Computed values

## ordered Sc2Se1.5Te1.5, free-standing 2D crystal
revTPSS results
remark: doubtful: it includes the strain energy of another functional's geometry
energy of formation: -1.5 eV/atom

## monoclinic Hg4Zn4S5Se3 in #8, uniaxially strained by +3% along [100]
PBEsol results
longest distance from Hg to its first shell of neighbours: 2.652 Å
mean transverse strain: -1.039 %

## rhombohedral Li2Zn in #160
PW91 results
energy of formation: -0.1 eV/atom

## hexagonal HfReS2Se2 in #187, +1.2% biaxial strain parallel to (0001)
rev-vdW-DF2 results
strain normal to the (0001) plane: -0.332 %

## rhombohedral SrInAlO4 in #160, at the lattice parameters of CaInAlO4
PBEsol results
mean electron mass: 0.32 m_e

## cubic AgPdAl2 in #225
revPBE results
lowest optical phonon at the zone centre (negative if imaginary): 102.0 cm⁻¹

## tetragonal BaPbZr2O6 in #123
PBEsol results
volume: 14 Å³/atom

## Sr2LaNbO6 in I4/m
PBEsol results
remark: doubtful
hole mass (harmonic mean over directions): 2.286 m_e

## monoclinic Tl2BiSbSe4 in #12, +2% biaxial strain parallel to (010)
PBEsol results
longest distance from Se to its first shell of neighbours: 3.279 Å
strain normal to the (010) plane: -1.340 %

## CoPd2Ni in Pmm2
MACE-MPA-0 (machine-learned potential) results
bulk modulus: 182 GPa

## hexagonal Pd4InBi in #187
PBEsol results
volume: 17 Å³/atom

## trigonal ordered In0.5Al0.5Sb in #156
GW (G0W0 from PBE) results
calculated band gap: 1.1 eV

## hexagonal MnFeGe in #194
LDA results
density of states within about 0.2 eV of the Fermi level: 0.789 states/eV per atom
spin polarisation near the Fermi level: 3.64 %
largest spin moment on one atom: 2.012 μB

## ZnAl2S4 (zinc thioaluminate), free-standing 2D crystal
revPBE results
ionization energy: 5.1 eV

## trigonal SnPt2S6 in #162, -2% biaxial strain parallel to (0001)
GW (G0W0 from PBE) results
calculated band gap: 2.0 eV

## BaSr2Zr3O9 in P-3m1
rigid-ion Morse (force field) results
volume: 15 Å³/atom